Simulation summary

diamond cubic elemental silicon, (Se(Si)–Se(Si)) defect complex, charge 0, atom: Se with 3 Si at 2.41 to 2.42 Å, part of the defect / r2SCAN ΔSCF (remark: such values missed their lab check, which had only other elements; one k-point can split like atoms by about 0.3 eV) / initial-state part of the Se 3d shift (relative to Se on Si's site at charge 0) -0.65 eV
wurtzite ZnO in P63mc, Se on O's site, charge +2, atom: Se with 1 O at 1.94 Å and 4 Zn at 2.39 to 2.61 Å, part of the defect / r2SCAN ΔSCF (remark: such values missed their lab check, which had only other elements) / initial-state part of the Se 3d shift (relative to Se on O's site at charge 0) 2.57 eV